Computed values

Task: estimate the PBEsol result for RbLiTaNbO6 (space group R3m).
Answer: electron effective mass 0.76 m_e